Simulation summary

Calculations on a (11-20)-oriented surface of Al₂CS [R3m, rhombohedral] (thickness t = 5.1 Å) with DFT-PBEsol yield a work function of 3.7 eV. Calculations on a (100)-oriented surface of HfTiSi₂ [Pmn2₁, orthorhombic] (thickness t = 9.2 Å) with DFT-r2SCAN yield a work function of 3.7 eV. With revTPSS, we obtain for a neutral Ga-on-Se antisite defect in a sheet of Ga₂SeS (32-site supercell) (remark: doubtful) a work function of 5.2 eV. Calculations on a (001)-oriented surface of Ni₃Sn₄ [C2/m, monoclinic] (thickness t = 10.0 Å) with DFT-PBEsol yield a work function of 4.4 eV. As measured, GaSb (F-43m) has a work function of 4 eV (single crystal, (100) face, p-type). With DFT-PBEsol, we obtain for a (100)-oriented surface of GaSb [I-4m2, tetragonal] (thickness t = 21.8 Å) a work function of 4.3 eV. With DFT-PBE, we obtain for a (110)-oriented surface of β-CoAl (thickness t = 3.9 Å) a work function of 4.7 eV. In experiments on WN (phase not stated), the work function is 5 eV (capacitor top electrode material). Calculations on a (10-10)-oriented surface of WN [P6₃mc, hexagonal] (thickness t = 10.1 Å) with rSCAN yield a work function of 5.0 eV. With DFT-PBEsol, we obtain for a (010)-oriented surface of MgSb₂ [P2₁/m, monoclinic] (thickness t = 10.1 Å) a work function of 4.0 eV.